Computed values

When BaAgP (P6_3/mmc) is calculated with r2SCAN+rVV10, the density is 5.95 g/cm³, the energy above competing phases is -63 meV/atom and the cohesive energy is 3.87 eV/atom. We ran r2SCAN on SrBiFeTiO6 (Pc) and found that its density is 6.69 g/cm³, its energy above competing phases is 27 meV/atom and its cohesive energy is 5.49 eV/atom.